Calculated properties

With optB88-vdW, we obtain for B2 TiPd [Pm-3m] a density of states within about 0.2 eV of the Fermi energy of 1.576 states/eV per atom and a Fermi-surface average of vF of 3.490 10⁵ m/s.
Calculations on NbWGe2 [Pmmm] (at 3 GPa) with DFT (PBEsol) yield a density of states within about 0.2 eV of the Fermi energy of 0.580 states/eV per atom and a Fermi-surface average of vF of 6.224 10⁵ m/s.
Calculations on orthorhombic Re4 V1 [Fmmm] with DFT (PBE) yield a density of states within about 0.2 eV of the Fermi energy of 0.948 states/eV per atom.
Calculations on TiNbRu4Al2 [R-3m] (+1% biaxial strain in the (0001) plane) with DFT (r2SCAN) yield a density of states within about 0.2 eV of the Fermi energy of 0.538 states/eV per atom, a strain energy of 3.545 meV/atom and a half-trace of the in-plane stress tensor (compression negative) of 3.877 GPa.
With DFT (PBE), we obtain for tetragonal Hf1 N2 Sc1 [P4/nmm] a density of states within about 0.2 eV of the Fermi energy of 0.232 states/eV per atom.
With rev-vdW-DF2, we obtain for trigonal C1 Pt1 Si1 Sn1 [P3m1] (pressurized to 3 GPa) a density of states within about 0.2 eV of the Fermi energy of 0.375 states/eV per atom.
Calculations on rhombohedral Ge2 Si2 Sn1 [R3m] ((0001) in-plane biaxial strain of -2.4%) with DFT (PBE) yield a density of states within about 0.2 eV of the Fermi energy of 0.215 states/eV per atom, a strain energy of 11.45 meV/atom and a half-trace of the in-plane stress tensor (compression negative) of -2.755 GPa.
Calculations on tetragonal copper dichloride (CuCl2) [P4/mmm] with GFN1-xTB (tight binding) yield a density of states within about 0.2 eV of the Fermi energy of 0.482 states/eV per atom, a Fermi-surface average of vF of 3.669 10⁵ m/s, a stiffness matrix element C11 of 160.2 GPa, a stiffness matrix element C12 of 55.50 GPa, a stiffness matrix element C13 of 2.96 GPa and a stiffness matrix element C33 of 23.10 GPa.
Calculations on orthorhombic Li1 S2 Sb1 [Pmmm] (pressurized to 4 GPa) with DFT (PBEsol) yield a density of states within about 0.2 eV of the Fermi energy of 0.348 states/eV per atom and a Fermi-surface average of vF of 5.410 10⁵ m/s.
With DFT (LDA), we obtain for rhombohedral Ag4 Cd2 In1 Pd1 [R-3m] (pressurized to 6 GPa) a density of states within about 0.2 eV of the Fermi energy of 0.276 states/eV per atom.
With RPBE, we obtain for tetragonal Pb3 Pt1 Se3 Te1 [P4/mmm] a density of states within about 0.2 eV of the Fermi energy of 0.379 states/eV per atom.
Calculations on tetragonal O6 Pb2 Ta1 Zr1 [P4/mmm] with optB88-vdW yield a density of states within about 0.2 eV of the Fermi energy of 0.444 states/eV per atom.
Calculations on orthorhombic Pd1 Pt1 Sn2 [Pmn2_1] ([010]–[100] shear strain: +3%) with revPBE yield a density of states within about 0.2 eV of the Fermi energy of 0.282 states/eV per atom, a strain energy of 4.001 meV/atom and a shear stress of 2.054 GPa.
Calculations on monoclinic Cd1 Cu1 O2 [P2_1/m] with DFT (PBEsol) yield a density of states within about 0.2 eV of the Fermi energy of 0.187 states/eV per atom.
With SCAN, we obtain for hexagonal Pt3 Ru5 [P-6m2] a density of states within about 0.2 eV of the Fermi energy of 1.053 states/eV per atom.
Calculations on rhombohedral C2 Nb1 Ta1 [R-3m] with DFT (PBEsol) yield a density of states within about 0.2 eV of the Fermi energy of 0.334 states/eV per atom, a Fermi-surface average of vF of 7.585 10⁵ m/s and a total energy with respect to the P-3m1 structure of -1.98 meV/atom.